C (carbon) [Fd-3m, #227], pair made of a lattice vacancy and substitutional beryllium, charge -3, spin 1/2, about Cs symmetry, nucleus: C with 4 C at 1.54 to 1.55 Å, 2.47 Å from the atom with the most spin, mean of 4 alike by HSE06 => smallest-magnitude principal value of the ¹³C hyperfine tensor 15.5 MHz, principal ¹³C hyperfine coupling constant of intermediate magnitude 15.6 MHz, ¹³C hyperfine principal value Azz (largest in magnitude) 23.0 MHz, part of the ¹³C hyperfine constant a_iso due to core-electron spin polarization -2.30 MHz
4H-silicon carbide, molybdenum at an interstitial site, 4H polytype, charge +1, spin 1/2, about C3v symmetry, nucleus: C with 4 Si at 1.83 to 2.06 Å and 1 Mo at 2.19 Å, 2.19 Å from the atom with the most spin, mean of 3 alike by HSE06 => smallest-magnitude principal value of the ¹³C hyperfine tensor -4.34 MHz, principal ¹³C hyperfine coupling constant of intermediate magnitude -5.87 MHz, ¹³C hyperfine principal value Azz (largest in magnitude) 11.1 MHz, part of the ¹³C hyperfine constant a_iso due to core-electron spin polarization -6.01 MHz